adsorbate-free W(110), surface W atom (bonded to 10 W, and to Si of the adsorbate; 0.1 Å above the adsorbate-free surface's top heavy atom) beside reacted SiH2I2 (split into SiH2 (on W) and 2 × I (on W)), coverage 0.88 per nm² | PBEsol ΔSCF on r2SCAN+rVV10 geometries (remark: its lab check passed, but had no case like this; other products may be lower) | EB(W 4f7/2) (EF = 0, calibrated to one experimental line) 31.17 eV | W 4f7/2 binding energy shift relative to the substrate peak -0.22 eV